{"formula": "HfSiO4", "sg": "I41/amd", "case": "Ni on Hf's site", "xc": "DD-RSH-CAM", "remark": "a charge may not be stable; this method missed its lab check", "lowest thermodynamically stable charge state [e]": -3}
{"formula": "polar orthorhombic (Pca21) ZrO2 with V on 3.12% of the cation sites and N on 1.56% of the anion sites", "case": "stress-free, one quasi-random Zr31VO63N cell, single domain, axis 1 the long one and 3 along the polarization as counted from fluorite", "xc": "r2SCAN", "remark": "not checked against measurements", "C11 [GPa]": 320, "C22 [GPa]": 376, "C33 [GPa]": 375, "C23 [GPa]": 123, "C13 [GPa]": 93, "C12 [GPa]": 120}
{"formula": "amorphous In-Ga-Zn-O (In:Ga:Zn = 2:3:1)", "case": "O atom (bonded to 1 In, 1 Ga and 1 Zn; 2.72 Å from the defect) at interstitial H (charge -1; as a hydroxyl; nearest metals Ga at 2.5 Å, In at 2.7 Å, Ga at 2.9 Å, In at 2.9 Å and Ga at 3.1 Å)", "xc": "r2SCAN", "remark": "such values missed their lab check; a learned potential made the glass; metals trap two of the electrons, and in HSE06 such forms are almost never as stable as charge +1", "oxygen-17 quadrupolar coupling C_Q [MHz]": 4.15, "asymmetry parameter of the nuclear quadrupole interaction": 0.59}
{"formula": "CoSi", "sg": "P213", "case": "free-standing 0.76 nm thick (111) film, 12 atomic layers, unlike faces with the top one Co-terminated and cut 0.71 Å above the next Si layer, with 3 Cl atoms/nm² adsorbed in an ordered layer on the top face", "xc": "r2SCAN", "remark": "magnetic here, unlike the bulk, perhaps spuriously", "Cl height above the topmost atom of the film [Å]": 1.68, "shortest Cl(ads)–Si interatomic distance [Å]": 2.23, "shortest Cl(ads)–Co interatomic distance [Å]": 2.36}
{"formula": "clean Ru(0001) surface", "case": "gain peak (mostly the symmetric C-H stretch of CH3 bonded to N) in the infrared difference spectrum (after less before, reacting groups only, field normal to the surface, 20 cm-1 line width) of the step Ta(NMe2)5 → Ta(NMe2)4* + NMe2*, 1.0 nm² per periodic cell", "xc": "r²SCAN+rVV10", "remark": "such values missed their lab check in r2SCAN+rVV10; the product may have lower forms", "ν̃_harm [cm-1]": 2913}
{"formula": "monoclinic hafnium(IV) oxide", "case": "Ag_{Hf} defect, charge -2, spin 1/2, about C1 symmetry, nucleus: O with 2 Hf at 1.99 to 2.06 Å and 1 Ag at 2.06 Å, 2.06 Å from the atom with the most spin", "xc": "HSE06", "¹⁷O isotropic hyperfine coupling constant [MHz]": -64.6, "¹⁷O anisotropic hfi parameter (A∥ − a)/2 [MHz]": -22.8, "¹⁷O quadrupole coupling constant [MHz]": -3.02, "nuclear quadrupole coupling asymmetry η": 0.28, "atomic spin population (Voronoi partitioning) [electrons]": 0.136, "N_s↑ − N_s↓ in the atom's PAW sphere [electrons]": 0.008}
{"formula": "a-InGaO (In:Ga = 1:2)", "case": "H atom (neighbours Ga at 1.70 Å (which has 4 O), Ga at 1.90 Å (4 O), In at 2.38 Å (4 O); nearest O at 2.43 and 2.48 Å) at an O vacancy holding one H (charge +1; as H on metal; the missing O was bonded to 1 In and 3 Ga; nearest metals Ga at 1.9 Å, Ga at 1.9 Å, Ga at 2.2 Å, In at 2.3 Å and Ga at 3.4 Å)", "xc": "r2SCAN", "remark": "such values missed their lab check, which had only other elements; a learned potential made the glass", "nuclear quadrupole coupling constant C_Q of ²H [MHz]": 0.066, "asymmetry parameter of the nuclear quadrupole interaction": 0.19}
{"formula": "I-covered ZrN(100) at a coverage of 4.8 I atoms/nm², starting from the clean surface", "case": "reaction 1/2 I2(g) → I(surface), 0.84 nm² slab cell", "xc": "RPBE//r²SCAN+rVV10", "remark": "not checked against measurements", "mean energy of reaction for building up this coverage from zero [eV]": -1.74, "coverage-averaged reaction energy, 2.4 nm⁻² → this coverage [eV]": -1.52}
{"formula": "wurtzite aluminium nitride", "case": "nearest-neighbor Ca_{Al}–Li_{Al} pair, charge -2, spin 1/2, about Cs symmetry, nucleus: Al with 4 N at 1.83 to 1.90 Å, 1.83 Å from the atom with the most spin, mean of 2 alike", "xc": "HSE06", "remark": "the isotropic part lacks core polarization", "isotropic ²⁷Al HFCC [MHz]": -30.5, "b(²⁷Al) = (A_∥ − A_iso)/2 [MHz]": 0.85}
{"formula": "gas-phase reaction Sc(NH2)2Cl + NH3 → Sc(NH2)3 + HCl", "xc": "collision-limit rate theory on PW6B95-D3(BJ)//ωB97X-D3(BJ)", "remark": "the same calculation in ωB97M-V missed its lab check on rates; no saddle was found, and the real rate may be far lower; the pair may be trapped as a complex", "upper limit to log₁₀ k at 100 °C (high-pressure limit, k in cm³ molecule⁻¹ s⁻¹)": -27.3, "upper limit to log₁₀ k at 200 °C (high-pressure limit, k in cm³ molecule⁻¹ s⁻¹)": -23.5, "upper limit to log₁₀ k at 300 °C (high-pressure limit, k in cm³ molecule⁻¹ s⁻¹)": -20.9, "upper limit to log₁₀ k at 400 °C (high-pressure limit, k in cm³ molecule⁻¹ s⁻¹)": -19.2}
{"formula": "*AlH(CH3)2Cl + *NiCl → *Al(CH3)2Cl + *NiHCl on Al-terminated NiAl(100)", "xc": "harmonic transition-state theory on r²SCAN+rVV10//rev-vdW-DF2", "remark": "the same calculation in rev-vdW-DF2 missed its lab check on barriers; a bond is so stretched that an adsorbate may be little more than its pieces; further bonds break past the saddle", "log10 of the site-normalized forward rate constant in s⁻¹ at unit coverages, 200 °C": 5.4, "log10 of the site-normalized forward rate constant in s⁻¹ at unit coverages, 300 °C": 6.9, "log10 of the site-normalized forward rate constant in s⁻¹ at unit coverages, 400 °C": 8.0}
{"formula": "2×1-reconstructed Si(100) surface with each dimer atom capped by a single hydrogen atom", "case": "reaction Si-H* + Ta(NMe2)5 → Si-NMe2* + TaH(NMe2)4 (ligand's swap with surface hydrogen), A_cell = 1.18 nm²", "xc": "r²SCAN+rVV10", "saddle-point distance R(Si···N) of the bond formed in the reaction [Å]": 2.41, "saddle-point distance R(Ta···H) of the bond formed in the reaction [Å]": 2.84, "TS bond length of the scissile Si-H bond [Å]": 1.52, "TS bond length of the scissile Ta-N bond [Å]": 2.16}
{"formula": "α-Al2O3", "sg": "R-3c", "case": "Nb on Al's site, charge +1, spin 1/2, about C1 symmetry, nucleus: Nb with 6 O at 1.90 to 2.09 Å, part of the defect and with the most spin", "xc": "HSE06", "remark": "not checked against measurements", "⁹³Nb quadrupole coupling constant e²Qq/h [MHz]": -93.1, "nuclear quadrupole coupling asymmetry η": 0.27}
{"formula": "O vacancy close to the o-Hf0.5Zr0.5O2(100)/a-Al2O3 heterointerface", "case": "5.9 Å into the orthorhombic Hf0.5Zr0.5O2 layer from interface 1, coordinated by 1 Hf plus 2 Zr", "xc": "HSE06", "remark": "one site in one model; a metastable level; the defect moves or rebonds away from this site; this method missed its lab check; includes rebonding", "vertical charge transition level (+1 → +2, at the charge-+1 geometry) above the valence band edge of orthorhombic Hf0.5Zr0.5O2 [eV]": 2.55, "mass-weighted structural difference between the equilibrium geometries in charge states +2 and +1 [amu^½ Å]": 13.5}
{"formula": "2H-WSe2 (P63/mmc) with a substitutional Cl_Se density of 6.7×10²⁰ cm⁻³ (2.08% of the Se sublattice)", "case": "bulk layered structure, periodically repeated neutral impurities, r2SCAN+rVV10 lattice of the pure host, spin-orbit coupling not included", "xc": "HSE06 on r²SCAN+rVV10 geometries", "remark": "this method missed its lab check", "optical mass for the same number of electrons added to the frozen bands of the undoped host [m_e]": 0.534, "unscreened plasma energy E_p for an equal density of conduction electrons in the frozen band structure of the undoped crystal [eV]": 1.32}
{"formula": "gaseous SiH2Et2", "case": "name: diethylsilane", "xc": "G0W0@ωB97X-D3(BJ)//ωB97X-D3(BJ)", "remark": "not checked against measurements", "IE of occupied level 10, numbered from the top with degenerate levels merged [eV]": 20.5, "IE of occupied level 11, numbered from the top with degenerate levels merged [eV]": 24.2}